Calculated properties

## tetragonal P42/nmc Hf0.75Zr0.25O2 with Ti substituting 3.12% of the cations, stress-free, one quasi-random Hf23Zr8TiO64 cell
r2SCAN+rVV10 results
effective coordination of Ti atoms: 4.1
d_mean(Ti), bond length: 1.880 Å
effective coordination of Hf atoms: 6.6
d_mean(Hf), bond length: 2.136 Å
effective coordination of Zr atoms: 6.7
d_mean(Zr), bond length: 2.153 Å

## (110)-oriented BaTiO3/BaZrO3 perovskite superlattice, 2 and 2 cation planes in turn, stress-free, space group Pma2
r2SCAN+rVV10 results
remark: not checked against measurements
Ti-site ECoN: 5
maximum displacement of titanium atoms from their ideal sites: 0.20 Å
average bond length at the Zr sites: 2.091 Å
min. Zr bond length: 2.074 Å
Zr-site ECoN: 6
maximum displacement of zirconium atoms from their ideal sites: 0.07 Å

## perovskite (BaTiO3)_8 containing 1 Ti-site Nb and 1 O-site N, lowest arrangement found, stress-free, space group Cm
r2SCAN+rVV10 results
remark: not checked against measurements
Ti-site ECoN: 5
maximum displacement of titanium atoms from their ideal sites: 0.21 Å
average bond length at the Nb sites: 1.991 Å
min. Nb bond length: 1.829 Å
Nb-site ECoN: 5.1
maximum displacement of niobium atoms from their ideal sites: 0.22 Å

## (111)-oriented CaTiO3/CaZrO3 perovskite superlattice, 3 and 1 cation planes in turn, stress-free, space group P21/c
r2SCAN+rVV10 results
remark: not checked against measurements
Ti-site ECoN: 6
maximum displacement of titanium atoms from their ideal sites: 0.03 Å
average bond length at the Zr sites: 2.074 Å
min. Zr bond length: 2.071 Å
Zr-site ECoN: 6
maximum displacement of zirconium atoms from their ideal sites: 0.00 Å